Computed values

| formula | space group | case | method | result |
|---|---|---|---|---|
| Mo2N | I4_1/amd, #141 | Os_{Mo} defect | DFT (r2SCAN) | Bader charge on Os 0.05 e; atomic magnetic moment of osmium 0 Bohr magnetons; Ω_rel 0.4 Å^3; minimum Os-N distance 2.07 Å |
| MoP | P-6m2, #187 | Os_{P} defect | DFT (r2SCAN) | Bader charge on Os -0.53 e; atomic magnetic moment of osmium 0 Bohr magnetons; Ω_rel 7.3 Å^3; minimum Os-Mo distance 2.44 Å; minimum Os-P distance 2.57 Å |